At the TASK on r2SCAN geometries level, InGaZnO4 (R3m) with Br on 6.25% of the O sites (3.1×10²¹ cm⁻³) (crystal with Ga and Zn in separate layers, periodic array of neutral dopants, site beside 1 Ga and 3 Zn, at the undoped r2SCAN lattice, site symmetry 3m, no spin-orbit coupling) (remark: the same calculation in HSE06 missed its lab check; the structure may be peculiar to so small a cell; the Fermi level is uncertain) shows a Fermi level position with respect to the valence band edge (E_F − E_v) of 4.356 eV and an optical band gap widening of 1.694 eV.